formula & system & theory & remark & overall barrier (largest rise from any state to a later one, desorption included) [eV] \\
\hline
low-cristobalite SiO$_{2}$(101) carrying 4.9 single (Q³) SiOH groups per 100 Å² & reaction O-Pd(acac)* + N2H4 → O-Pd(NHNH2)* + Hacac (co-reactant's ligand exchange; following O-H* + Pd(acac)2 → O-Pd(acac)* + Hacac; the grafted Pd is bonded to one O and one OH of the surface), calculated in a cell of 1.63 square nanometers & RPBE//r2SCAN+rVV10 & r2SCAN+rVV10 missed its lab check on barriers; a barrierless path may exist; the path ends above the lowest product, and the step's own rise may be far lower & 1.53 \\